Calculated properties

When La3O4At [P4/mmm] is calculated with hybrid DFT (HSE06), the onset of strong absorption (10 per μm) is 4.381 eV, the reflectance at 589 nm is 12.80 %, the refractive index at 589 nm is 2.114, the extinction coefficient at 589 nm is 0.000, the refractive index at 193 nm is 2.808 and the extinction coefficient at 193 nm is 0.825.